DFT results

| Compound | Space group | Case | Functional | DD-RSH-CAM depth of the defect's deepest level from the nearer band edge [eV] |
|---|---|---|---|---|
| LiBe4AlN4 | P-3m1 | N vacancy | the study of a defect in DD-RSH-CAM (on r2SCAN's structures) | 1.76 |